Simulation summary

Within rev-vdW-DF2, SeS3 (#1) is found to have a shear modulus (Hill average) of 8.57 GPa, a Young's modulus (Hill average) of 21.48 GPa, an energy of mixing from Se and S in the C2/c structure of 16.85 meV/atom and a Poisson's ratio (Hill average) of 0.253.
K2Ag2ZrTe4 (C222) was studied in HSE06, where its shear modulus (Hill average) equals 5.58 GPa, its Young's modulus (Hill average) equals 15.19 GPa, its Poisson's ratio (Hill average) equals 0.361, its longitudinal speed of sound in a polycrystal equals 2.320 km/s, its transverse speed of sound in a polycrystal equals 1.083 km/s and its elastic Debye temperature equals 111.3 K.
Ga2AsBi (#122) was studied in vdW-DF3-opt2, where its shear modulus (Hill average) equals 28.08 GPa, its Young's modulus (Hill average) equals 70.84 GPa, its elastic constant C11 equals 76.54 GPa, its elastic constant C12 equals 35.85 GPa and its elastic constant C13 equals 36.37 GPa.
Within PET-OMat-S (machine-learned potential), MgCa2Ba (#99) is found to have a shear modulus (Hill average) of 7.52 GPa, a Young's modulus (Hill average) of 19.39 GPa, an elastic constant C11 of 21.54 GPa, an elastic constant C12 of 10.90 GPa, an elastic constant C13 of 14.04 GPa and an elastic constant C33 of 17.33 GPa.
TiNa2F6 (#162) was studied in SevenNet-0 (machine-learned potential), where its shear modulus (Hill average) equals 20.75 GPa, its Young's modulus (Hill average) equals 53.11 GPa, its elastic constant C11 equals 61.40 GPa, its elastic constant C12 equals 23.54 GPa, its elastic constant C13 equals 30.88 GPa and its elastic constant C33 equals 70.91 GPa.
B3NPAs (Cm) was studied in PET-MAD-S 1.6 (machine-learned potential), where its shear modulus (Hill average) equals 119.4 GPa, its Young's modulus (Hill average) equals 291.2 GPa, its Poisson's ratio (Hill average) equals 0.219, its longitudinal speed of sound in a polycrystal equals 9.275 km/s, its transverse speed of sound in a polycrystal equals 5.561 km/s and its elastic Debye temperature equals 825.6 K.
Cd2Sn2PAs3 (C2) was studied in PBEsol, where its shear modulus (Hill average) equals 24.75 GPa, its Young's modulus (Hill average) equals 64.88 GPa, its Poisson's ratio (Hill average) equals 0.311, its longitudinal speed of sound in a polycrystal equals 4.060 km/s, its transverse speed of sound in a polycrystal equals 2.127 km/s and its elastic Debye temperature equals 235.4 K.
Within SevenNet-l3i5 (machine-learned potential), VTi4N4 (#87) is found to have a shear modulus (Hill average) of 124.8 GPa, a Young's modulus (Hill average) of 319.1 GPa, an elastic constant C11 of 427.1 GPa, an elastic constant C12 of 158.0 GPa, an elastic constant C13 of 137.8 GPa and an elastic constant C33 of 438.1 GPa.
Within PBEsol, Ba3SiCl2 (#71) is found to have a shear modulus (Hill average) of 13.21 GPa, a Young's modulus (Hill average) of 33.59 GPa, a Poisson's ratio (Hill average) of 0.271, a longitudinal speed of sound in a polycrystal of 3.183 km/s, a transverse speed of sound in a polycrystal of 1.784 km/s and an elastic Debye temperature of 182.4 K.
Within PET-MAD-S 1.6 (machine-learned potential), ordered ZnTe0.6Se0.4 (#5) is found to have a shear modulus (Hill average) of 26.18 GPa, a Young's modulus (Hill average) of 67.14 GPa, a highest zone-centre vibration of the computed cell of 210.1 cm⁻¹, a Poisson's ratio (Hill average) of 0.282, a longitudinal speed of sound in a polycrystal of 3.950 km/s and a transverse speed of sound in a polycrystal of 2.176 km/s.
Ni4Co3Fe2 (#12) was studied in MEAM (force field) (remark: doubtful: it relaxed to a cell whose proportions differ from the given one's by over 8%), where its shear modulus (Hill average) equals 81.09 GPa, its Young's modulus (Hill average) equals 214.3 GPa, its Poisson's ratio (Hill average) equals 0.321, its longitudinal speed of sound in a polycrystal equals 5.989 km/s, its transverse speed of sound in a polycrystal equals 3.073 km/s and its elastic Debye temperature equals 457.4 K.
Within PET-OMAD-S (machine-learned potential), Mo5Ta3 (#107) is found to have a shear modulus (Hill average) of 76.41 GPa, a Young's modulus (Hill average) of 206.2 GPa, an elastic constant C11 of 324.7 GPa, an elastic constant C12 of 204.5 GPa, an elastic constant C13 of 160.5 GPa and an elastic constant C33 of 354.7 GPa.
Within SevenNet-l3i5 (machine-learned potential), VNb2O6 (#12) is found to have a shear modulus (Hill average) of 47.95 GPa, a Young's modulus (Hill average) of 124.0 GPa, a highest zone-centre vibration of the computed cell of 762.7 cm⁻¹, a Poisson's ratio (Hill average) of 0.293, a longitudinal speed of sound in a polycrystal of 5.929 km/s and a transverse speed of sound in a polycrystal of 3.206 km/s.
Y6N5F (#12) was studied in SevenNet-0 (machine-learned potential), where its shear modulus (Hill average) equals 78.79 GPa, its Young's modulus (Hill average) equals 200.4 GPa, its Poisson's ratio (Hill average) equals 0.271, its longitudinal speed of sound in a polycrystal equals 6.577 km/s, its transverse speed of sound in a polycrystal equals 3.684 km/s and its elastic Debye temperature equals 496.8 K.
LaAgO2 (#166) was studied in r2SCAN, where its shear modulus (Hill average) equals 23.17 GPa, its Young's modulus (Hill average) equals 64.49 GPa, its elastic constant C11 equals 150.7 GPa, its elastic constant C12 equals 63.76 GPa, its elastic constant C13 equals 69.74 GPa and its elastic constant C33 equals 191.5 GPa.
Within MACE-MPA-0 (machine-learned potential), SnIn2TeO8 (#65) is found to have a shear modulus (Hill average) of 67.11 GPa, a Young's modulus (Hill average) of 175.0 GPa, a Poisson's ratio (Hill average) of 0.304, a longitudinal speed of sound in a polycrystal of 6.066 km/s, a transverse speed of sound in a polycrystal of 3.221 km/s and an elastic Debye temperature of 456.7 K.
Within LDA, ordered InSb0.5P0.5 (#115) is found to have a shear modulus (Hill average) of 25.72 GPa, a Young's modulus (Hill average) of 66.96 GPa, a Poisson's ratio (Hill average) of 0.302, a longitudinal speed of sound in a polycrystal of 4.076 km/s, a transverse speed of sound in a polycrystal of 2.172 km/s and an elastic Debye temperature of 234.8 K.
Y2Ga4ScAlN8 (Amm2) was studied in PET-OMAD-S (machine-learned potential), where its shear modulus (Hill average) equals 57.32 GPa, its Young's modulus (Hill average) equals 152.3 GPa, its highest zone-centre vibration of the computed cell equals 686.2 cm⁻¹, its Poisson's ratio (Hill average) equals 0.328, its longitudinal speed of sound in a polycrystal equals 6.625 km/s and its transverse speed of sound in a polycrystal equals 3.350 km/s.
Nb4Ta3CN6 (#156) was studied in PET-OMat-S (machine-learned potential), where its shear modulus (Hill average) equals 204.8 GPa, its Young's modulus (Hill average) equals 506.4 GPa, its elastic constant C11 equals 583.1 GPa, its elastic constant C12 equals 181.7 GPa, its elastic constant C13 equals 154.2 GPa and its elastic constant C33 equals 747.3 GPa.
Ga4Ge4TeS3 (#6) was studied in PET-OMat-S+D3(BJ) (machine-learned potential), where its shear modulus (Hill average) equals 18.99 GPa, its Young's modulus (Hill average) equals 47.75 GPa, its highest zone-centre vibration of the computed cell equals 311.2 cm⁻¹, its energy of mixing from GaGeTe and GaGeS in the R-3m structure equals 8.961 meV/atom and its Poisson's ratio (Hill average) equals 0.257.
Within SevenNet-l3i5 (machine-learned potential), CuAgCs2Br5Cl (#107) is found to have a shear modulus (Hill average) of 6.16 GPa, a Young's modulus (Hill average) of 16.07 GPa, a highest zone-centre vibration of the computed cell of 261.4 cm⁻¹, an energy of mixing from Cs2AgCuBr6 and Cs2AgCuCl6 in the I4/mmm structure of 0.628 meV/atom, a Poisson's ratio (Hill average) of 0.303 and a longitudinal speed of sound in a polycrystal of 2.241 km/s.
CaBa2O3 (#71) was studied in rigid-ion Morse (force field), where its shear modulus (Hill average) equals 36.44 GPa, its Young's modulus (Hill average) equals 92.81 GPa, its Poisson's ratio (Hill average) equals 0.274, its longitudinal speed of sound in a polycrystal equals 4.603 km/s, its transverse speed of sound in a polycrystal equals 2.570 km/s and its elastic Debye temperature equals 323.9 K.
Within MACE-MPA-0 (machine-learned potential), Sn4S5 (#87) is found to have a shear modulus (Hill average) of 18.58 GPa, a Young's modulus (Hill average) of 49.66 GPa, an elastic constant C11 of 80.52 GPa, an elastic constant C12 of 31.71 GPa, an elastic constant C13 of 32.53 GPa and an elastic constant C33 of 104.2 GPa.
Within PET-MAD-S 1.6 (machine-learned potential), PtCu3Au2La2 (#8) is found to have a shear modulus (Hill average) of 25.33 GPa, a Young's modulus (Hill average) of 69.24 GPa, a highest zone-centre vibration of the computed cell of 193.7 cm⁻¹, an energy of mixing from LaAuCu2 and LaAuPt2 in the Cmcm structure of -44.28 meV/atom, a Poisson's ratio (Hill average) of 0.367 and a longitudinal speed of sound in a polycrystal of 3.286 km/s.
HgAgS (#12) was studied in r2SCAN, where its shear modulus (Hill average) equals 6.01 GPa, its Young's modulus (Hill average) equals 16.80 GPa, its Poisson's ratio (Hill average) equals 0.398, its longitudinal speed of sound in a polycrystal equals 2.131 km/s, its transverse speed of sound in a polycrystal equals 0.879 km/s and its elastic Debye temperature equals 102.3 K.
Ba4SbBr5 (C2/m) was studied in PBEsol, where its shear modulus (Hill average) equals 7.87 GPa, its Young's modulus (Hill average) equals 21.10 GPa, its Poisson's ratio (Hill average) equals 0.341, its longitudinal speed of sound in a polycrystal equals 2.669 km/s and its transverse speed of sound in a polycrystal equals 1.312 km/s.
Within EAM (force field), Cu6NiPt5 (#71) is found to have a shear modulus (Hill average) of 48.65 GPa, a Young's modulus (Hill average) of 133.9 GPa, a Poisson's ratio (Hill average) of 0.376, a longitudinal speed of sound in a polycrystal of 3.946 km/s, a transverse speed of sound in a polycrystal of 1.756 km/s and an elastic Debye temperature of 254.8 K.
Within SevenNet-0 (machine-learned potential), Co2NbMg (#225) is found to have a shear modulus (Hill average) of 40.69 GPa, a Young's modulus (Hill average) of 113.1 GPa, an elastic constant C11 of 231.9 GPa, an elastic constant C12 of 140.5 GPa, an elastic constant C44 of 37.63 GPa and a Poisson's ratio (Hill average) of 0.390.
Bi2In2CuAg (#22) was studied in PET-MAD-S 1.6 (machine-learned potential), where its shear modulus (Hill average) equals 8.30 GPa, its Young's modulus (Hill average) equals 23.78 GPa, its Poisson's ratio (Hill average) equals 0.433, its longitudinal speed of sound in a polycrystal equals 2.706 km/s, its transverse speed of sound in a polycrystal equals 0.930 km/s and its elastic Debye temperature equals 109.7 K.
ScRhAu2 (I-4m2) was studied in PET-OMat-S (machine-learned potential), where its shear modulus (Hill average) equals 52.35 GPa, its Young's modulus (Hill average) equals 140.0 GPa, its elastic constant C11 equals 186.3 GPa, its elastic constant C12 equals 125.4 GPa, its elastic constant C13 equals 117.7 GPa and its elastic constant C33 equals 197.3 GPa.
GaInAg2Te4 (#121) was studied in PET-OMat-S (machine-learned potential), where its shear modulus (Hill average) equals 14.26 GPa, its Young's modulus (Hill average) equals 37.96 GPa, its elastic constant C11 equals 48.69 GPa, its elastic constant C12 equals 32.50 GPa, its elastic constant C13 equals 31.27 GPa and its elastic constant C33 equals 50.36 GPa.
Within HSE06, CoTeO3 (#62) (remark: not the ground state) is found to have a shear modulus (Hill average) of 53.08 GPa, a Young's modulus (Hill average) of 133.8 GPa, a largest spin moment on one atom of 2.710 μB, a Poisson's ratio (Hill average) of 0.261, a longitudinal speed of sound in a polycrystal of 5.049 km/s and a transverse speed of sound in a polycrystal of 2.873 km/s.